Compound	Symmetry	System	Functional	50% quantile of the κL-weighted phonon frequency distribution [cm-1]	90% quantile of the κL-weighted phonon frequency distribution [cm-1]
ZnIr2S4	Fd-3m	at 300 K	r2SCAN	59	101
BaDy2S4	Pnma	at 600 K	r²SCAN+rVV10	42	104
monoclinic EuCdB5O10	P2_1/c	for T = 600 K	r2SCAN	54	553
tetragonal VN	I4_1md	for T = 300 K	r2SCAN	218	385
trigonal LaPtAlO6	P312	for T = 600 K	r2SCAN	61	195
rhombohedral KSmS2	R-3m	for T = 300 K	r²SCAN+rVV10	65	126
hexagonal Hf5Ge3	P6_3/mcm	for T = 600 K	r2SCAN	57	143
Ca2Ga2O2Se3	P-3m1	at 300 K	r²SCAN+rVV10	54	123